Calculated properties

aminated monoclinic HfO2(001), with 3.8 bridging NH2 and 3.8 bridging OH per nm², recoil ejection of OH from the surface, 8.422 eV center-of-mass recoil of OH along the outward normal, with its O atom 1.69 Å below the highest atom and 2 O-Hf bonds to the substrate, cell area 1.06 nm², T = 0 K, one trajectory | r2SCAN molecular dynamics | kinetic energy of OH along the surface normal at t = 51.53 fs 1.91 eV | kinetic energy of OH along the surface normal at t = 63.35 fs 1.63 eV | kinetic energy of OH along the surface normal at t = 75.2 fs 1.46 eV